Computed values

[hybrid DFT (HSE06)] WAlO4 in Cmmm, orthorhombic, -2% biaxial strain in the (001) plane: lowest zone-centre optic mode frequency (negative when imaginary) = 142.9 cm-1
[DFT-PBEsol] ZrV2TaN4 in P2/m, monoclinic (remark: doubtful: the run may have ended in a false, metastable or unconverged electronic or spin state): lowest zone-centre optic mode frequency (negative when imaginary) = -138.8 cm-1
[hybrid DFT (HSE06)] MnPtBr6 in R-3, rhombohedral (remark: not the ground state): lowest zone-centre optic mode frequency (negative when imaginary) = 64.70 cm-1
[PET-MAD-S 1.6 (machine-learned potential)] CuLuSe2 in P3m1, trigonal: lowest zone-centre optic mode frequency (negative when imaginary) = 43.63 cm-1
[DFT (r2SCAN)] wurtzite BeTe, -0.75% biaxial strain in the (11-20) plane: lowest zone-centre optic mode frequency (negative when imaginary) = 69.23 cm-1, lattice thermal conductivity at 300 K, averaged over x, y and z = 65.83 W/(m K), κph(300 K) perpendicular to the c axis = 66.17 W/(m K), κph ∥ c at 300 K = 65.14 W/(m K), average lattice thermal conductivity of the isotopically pure crystal at 300 K = 134.0 W/(m K)
[DFT (r2SCAN)] Sc3Mn2Zn in P4/mmm, tetragonal (remark: doubtful): lowest zone-centre optic mode frequency (negative when imaginary) = 102.0 cm-1
[HSE03] ZrNi2Cd3 in P6/mmm, hexagonal: lowest zone-centre optic mode frequency (negative when imaginary) = -54.05 cm-1
[DFT-PBEsol] NaCaCO3F in P-6m2: lowest zone-centre optic mode frequency (negative when imaginary) = -57.39 cm-1, average high-frequency dielectric constant = 2.392, isotropically averaged refractive index n(λ → ∞) = 1.547, birefringence (ne − no) = -0.142
[rVV10] SnPtS2Se2 in P-3m1, trigonal, +2% biaxial strain in the (0001) plane: lowest zone-centre optic mode frequency (negative when imaginary) = 33.58 cm-1
[DFT (LDA)] FrInTe2 in P63/mmc, hexagonal: lowest zone-centre optic mode frequency (negative when imaginary) = 25.71 cm-1
[DFT (r2SCAN)] MnGa in Cmcm, orthorhombic, +1.2% shear strain between [100] and [010]: lowest zone-centre optic mode frequency (negative when imaginary) = 78.80 cm-1
[DFT (LDA)] Cu2ZnSiS2Se2 in Fmm2: lowest zone-centre optic mode frequency (negative when imaginary) = 72.86 cm-1
[DFT (r2SCAN)] ZnB2GeO6 in R-3: lowest zone-centre optic mode frequency (negative when imaginary) = 174.2 cm-1
[r²SCAN+D3(BJ)] AlGaSSe2 in R3m: lowest zone-centre optic mode frequency (negative when imaginary) = 45.39 cm-1
[DFT-PBEsol] NbHfCN in I-4m2: lowest zone-centre optic mode frequency (negative when imaginary) = 144.2 cm-1
[optB88-vdW] Sr4GeSeI2 in P2/m, monoclinic, on the lattice of Sr4GeTeI2: lowest zone-centre optic mode frequency (negative when imaginary) = 40.72 cm-1
[DFT-PBEsol] Y2Mn2CoCuGe4 in C222, orthorhombic: lowest zone-centre optic mode frequency (negative when imaginary) = 86.42 cm-1
[DFT (r2SCAN)] Ca6S5Se in C2/m, monoclinic, at 4 GPa: lowest zone-centre optic mode frequency (negative when imaginary) = 136.1 cm-1, average high-frequency dielectric constant = 4.807, isotropically averaged refractive index n(λ → ∞) = 2.193
[r²SCAN+D3(BJ)] Ag2ZrCl6 in R-3, rhombohedral, -1% biaxial strain in the (0001) plane: lowest zone-centre optic mode frequency (negative when imaginary) = 33.36 cm-1
[DFT (r2SCAN)] Sc2ZnIn in P4/mmm: lowest zone-centre optic mode frequency (negative when imaginary) = 114.2 cm-1
[rVV10] 4H-SnS2 in P63mc, hexagonal, +5.4% shear strain between [0001] and [1-100]: lowest zone-centre optic mode frequency (negative when imaginary) = 22.99 cm-1
[PET-MAD-S 1.6+D3(BJ) (machine-learned potential)] KScS2 in P-3m1, trigonal: lowest zone-centre optic mode frequency (negative when imaginary) = 106.5 cm-1
[PET-MAD-S 1.6 (machine-learned potential)] AlB4As5 in R3m: lowest zone-centre optic mode frequency (negative when imaginary) = 71.59 cm-1
[HSE12] Sc2GeSe in R-3m, rhombohedral: lowest zone-centre optic mode frequency (negative when imaginary) = 141.4 cm-1
[DFT-PBEsol] NaLiH4O2BrI in Pm, monoclinic, at 8 GPa: lowest zone-centre optic mode frequency (negative when imaginary) = 82.17 cm-1, average high-frequency dielectric constant = 3.405, isotropically averaged refractive index n(λ → ∞) = 1.845
[DFT-PBEsol] ordered Ta1.5Nb0.5C in Pm, monoclinic: lowest zone-centre optic mode frequency (negative when imaginary) = 133.3 cm-1, electron-phonon coupling constant λ = 0.182, mean free path le of conduction electrons at 300 K = 15.89 nm
[DFT-PBEsol] K2PbGeBr6 in R3, rhombohedral, at 6 GPa: lowest zone-centre optic mode frequency (negative when imaginary) = 33.38 cm-1
[DFT-PBEsol] Nb2W5 in R-3m, rhombohedral, +1% biaxial strain in the (0001) plane: lowest zone-centre optic mode frequency (negative when imaginary) = 139.9 cm-1
[SevenNet-l3i5 (machine-learned potential)] Al7P2As3Sb2 in R3m, rhombohedral: lowest zone-centre optic mode frequency (negative when imaginary) = 34.72 cm-1
[PET-OMat-S (machine-learned potential)] CsTlBa2Br6 in R3, rhombohedral: lowest zone-centre optic mode frequency (negative when imaginary) = 32.85 cm-1
[PET-OMat-S (machine-learned potential)] La2FeNiO6 in R-3, rhombohedral: lowest zone-centre optic mode frequency (negative when imaginary) = 53.07 cm-1
[DFT-PBEsol] BaLaZn2Si2 in P-3m1, trigonal: lowest zone-centre optic mode frequency (negative when imaginary) = 72.62 cm-1